formula	space group	case	theory	remark	shortest Zr–N separation, defect charge 0 [Å]	off-center distance of the Zr dopant, charge state 0 [Å]	shortest Zr–N separation, defect charge -2 [Å]	off-center distance of the Zr dopant, charge state -2 [Å]
Si2CN4	Aea2	zirconium dopant on a silicon site (Zr_Si)	DFT-HSE06	this charge state isn't settled	2.02	0.33	2.09	0.69